Simulation summary

We ran r2SCAN meta-GGA on tetragonal CsCu$_{4}$Se$_{3}$ (P4/mmm) and found that its net magnetic moment μ is 0.00 μB per atom.

When orthorhombic ordered Mg$_{0.5}$Cd$_{0.5}$SnO$_{3}$ (Amm2) is calculated with a calculation of effective masses (r2SCAN on HSE06's structure, without spin-orbit coupling), the lowest hole effective mass in any crystal direction is 1.44 mₑ, the splitting between the top two valence bands at the VBM is 0.29 eV, the closest approach in energy of the next band to the lowest conduction band in the vicinity of the CBM is 3.30 eV and the minimum energy spacing between the highest and second-highest valence bands near the band edge is 0.24 eV.

When cubic Ba$_{3}$PbS$_{4}$ (Pm$\bar{3}$m) is calculated with r2SCAN+rVV10, the electron band mass is 0.26 mₑ.

When orthorhombic K$_{2}$PtH$_{2}$ (Fdd2) is calculated with r2SCAN meta-GGA, the mean atomic volume is 23.7 A^3/atom.

When tetragonal YSb$_{2}$O$_{4}$I (P4/mmm) is calculated with G0W0 with spin-orbit coupling, the calculated energy band gap is 1.71 eV.

When SnB2O3F2 (P31m) is calculated with the Bethe-Salpeter equation (on r2SCAN's bands), the lowest singlet exciton binding energy from the Bethe–Salpeter equation is 0.923 eV, the splitting between the lowest singlet and the lowest bright exciton is 0.000 meV, the total oscillator strength f$_{tot}$ of the first bright exciton is 9.64 per nm³, the oscillator strength of the first bright exciton along its strongest polarization direction is 14.5 per nm³ and the singlet–triplet exchange splitting of the lowest exciton is 1431.1 meV.

When trigonal BaZnAsH (P3m1) is calculated with HSE06 hybrid DFT, the calculated energy band gap is 1.83 eV.

When cubic CaPb$_{3}$F$_{8}$ (Pm$\bar{3}$m) is calculated with r2SCAN meta-GGA, the density is 6.91 g/cm³, the energy above the convex hull of competing phases is 14 meV atom⁻¹ and the atomization energy per atom is 4.43 eV atom⁻¹.

We ran r2SCAN meta-GGA on tetragonal SrPt$_{2}$Si$_{2}$ (P4/nmm) and found that its ΔH$_{f}$ is -0.97 eV atom⁻¹.

We ran vdW-DF3-opt2 on trigonal MoSeS (P3m1) and found that its mean atomic volume is 18.8 A^3/atom.

When tetragonal NbZnGa$_{2}$ (P4/mmm) is calculated with r2SCAN meta-GGA, the density is 8.06 g/cm³, the energy above the convex hull of competing phases is 95 meV atom⁻¹, the atomization energy per atom is 3.63 eV atom⁻¹ and the total DOS at the Fermi energy is 0.41 per eV per atom.

When Tb3CuGeO7 (P63) is calculated with r2SCAN meta-GGA, the density is 8.24 g/cm³ and the energy above the convex hull of competing phases is 85 meV atom⁻¹.